First-principles data

orthorhombic CdHfO₃ (cadmium hafnate) in Pnma by DFT-r2SCAN -> r2SCAN-calculated ε_inf 4.70
monoclinic Cu₂ZnSiTeSe₃ in Cm by DFT-r2SCAN -> r2SCAN-calculated ε_inf 9.09
triclinic PdSe₄S₂I₂ in P-1 by DFT-r2SCAN -> r2SCAN-calculated ε_inf 9.23
wurtzite-derived Mg₂PN₃ by DFT-r2SCAN -> r2SCAN-calculated ε_inf 3.97
triclinic PdSeI₂ in P-1 by DFT-r2SCAN -> r2SCAN-calculated ε_inf 15.67
monoclinic ordered CuGaTe₁.₅S₀.₅ in C2 by DFT-r2SCAN -> r2SCAN-calculated ε_inf 10.80
triclinic P₂Cl₄ (diphosphorus tetrachloride) in P-1 by DFT-r2SCAN -> r2SCAN-calculated ε_inf 3.18
RbZn4P3 in P4/mmm by DFT-r2SCAN -> r2SCAN-calculated ε_inf 8.57
monoclinic LaAgZnAs₂ in P2/m by DFT-r2SCAN -> r2SCAN-calculated ε_inf 15.79
hexagonal AgAlO₂ (silver aluminum oxide) in P6₃/mmc by DFT-r2SCAN -> r2SCAN-calculated ε_inf 5.31
BaInAlTe4 in I222 by DFT-r2SCAN -> r2SCAN-calculated ε_inf 6.95
zinc-blende InP in F-43m by DFT-r2SCAN -> r2SCAN-calculated ε_inf 9.62; vs experimental value: electronic permittivity 9.52 (300 K)
triclinic Cs₂SnO₂ in P-1 by DFT-r2SCAN -> r2SCAN-calculated ε_inf 3.65
sulvanite Cu3VS4 in P-43m by DFT-r2SCAN -> r2SCAN-calculated ε_inf 6.84
monoclinic CaAl₂O₄ (monocalcium aluminate) in C2 by DFT-r2SCAN -> r2SCAN-calculated ε_inf 2.77
monoclinic Na₂ZnO₂ in P2₁/c by DFT-r2SCAN -> r2SCAN-calculated ε_inf 3.27
alpha-zinc pyrovanadate by DFT-r2SCAN -> r2SCAN-calculated ε_inf 4.15
tetragonal AgZn₂GaS₄ in I-42m by DFT-r2SCAN -> r2SCAN-calculated ε_inf 5.85
monoclinic Na₅AgO₄ in C2/m by DFT-r2SCAN -> r2SCAN-calculated ε_inf 3.55
KGeON in Pca21 by DFT-r2SCAN -> r2SCAN-calculated ε_inf 3.36
realgar (arsenic(II) sulfide) in P2₁/c by DFT-r2SCAN -> r2SCAN-calculated ε_inf 6.25
tetragonal LaBi₂O₄Cl in P4/mmm by DFT-r2SCAN -> r2SCAN-calculated ε_inf 5.17
Al2CS in R-3m by DFT-r2SCAN -> r2SCAN-calculated ε_inf 5.13
orthorhombic InAl₂P₃ in Imm2 by DFT-r2SCAN -> r2SCAN-calculated ε_inf 7.99